Simulation summary

Crystal, Space group, System, Functional, Remark, Defect formation energy [eV]
Ga7AlP8, Cm, "neutral Li interstitial, 32-atom cell, from the pure elements", HSE06, doubtful: it includes the strain energy of another functional's geometry, 0.69
hexagonal Y₅Sb₃, P6₃/mcm, "neutral Y vacancy (8-fold site), 32-atom cell, Sb-rich", r2SCAN+SOC, doubtful: it includes the strain energy of another functional's geometry, -0.88
monoclinic YScAlInN₄, P2/m, "neutral Sc antisite on the Al site, 32-atom cell, from the pure elements", r²SCAN, -, -1.83
tetragonal AgCu₃, P4/mmm, "neutral Cu vacancy (next to 12 Cu), 32-atom cell, Cu-rich", optB86b-vdW, doubtful: it includes the strain energy of another functional's geometry, 1.03
TaRuSi, P21/m, "neutral Ta vacancy (next to 7 Ru and 5 Si), 36-atom cell, from the pure elements", PBEsol, -, 3.28
triclinic MgCdZn₄Te₆, P1, "neutral Zn vacancy (site 4 of 4), 36-atom cell, from the pure elements", HSE06, doubtful: it includes the strain energy of another functional's geometry, 3.46
rhombohedral ScZr₄Se₈, R3̄m, "neutral Se vacancy (3-fold site), 26-atom cell, from the pure elements", HSE06, doubtful: it includes the strain energy of another functional's geometry, 3.96
orthorhombic La₂CN₃Cl, Cmmm, "neutral Cl vacancy, 28-atom cell, from the pure elements", PET-OMat-S (machine-learned potential), -, 3.71